Calculated properties

Within r2SCAN molecular dynamics, the recoil ejection of TiO2 from the surface of initially bare TiN(100), with N replaced by O at 2.8 per nm² (one trajectory at a recoil energy of 16.18 eV, collective outward-normal kick to TiO<sub>2</sub> including bridging ligands, 3 Ti-N and 8 O-Ti surface bonds, Ti 0.22 Å below the highest atom, 0.71 nm² cell, 0 K) is found to have a vertical displacement of TiO<sub>2</sub> at 90.34 fs of 3.53 Å, a vertical displacement of TiO<sub>2</sub> at 116.22 fs of 4.02 Å, a vertical displacement of TiO<sub>2</sub> at 145.8 fs of 4.50 Å and a vertical displacement of TiO<sub>2</sub> at 181.32 fs of 5.02 Å.